Computed values

La5Zn3 (space group P4/mmm, tetragonal), Al_Zn center (site 1 of 2), 1 out of 12 by r2SCAN+SOC -> density of states within about 0.4 eV of the Fermi level 0.988 states/eV per atom
PtAu3In2 (space group C2/m), neutral In vacancy (6-fold site), 36-atom cell by r²SCAN -> density of states within about 0.4 eV of the Fermi level 0.330 states/eV per atom
Pt8Pd, thin (110)-oriented layer, ≈12-Å-thick layer, film plane {100} in the underlying cubic frame, outermost Pt exchanged for Ni by HSE06 -> calculated band gap 0.00 eV
Ti4BN2 (space group Cmcm, orthorhombic), neutral V_Ti center (next to 3 N), 42-atom supercell by r²SCAN -> mean outward shift of the defect site's first shell of neighbours 0.082 Å, largest shift of a host atom 0.144 Å
Sr4RhAg, thin (010)-oriented layer, approximately 14 Å thick, indexed in the ordered unit cell, with La on the outermost Sr sites by r²SCAN -> work function 2.85 eV
gamma-Ti3O5 (space group C2/c), Cd substituting for Ti (site 1 of 2), 1 in 12 by GGA-PBEsol -> density of states within about 0.4 eV of the Fermi level 0.624 states/eV per atom
La2Sb (space group P4/nmm, tetragonal), (101) slab, film 4.1 angstroms in thickness by LDA (remark: doubtful: it includes the strain energy of another functional's geometry) -> surface energy 1.07 J/m2
Zr4S7Se (space group Cm) by TASK (remark: doubtful) -> hole mass (harmonic mean over directions) 0.938 m_e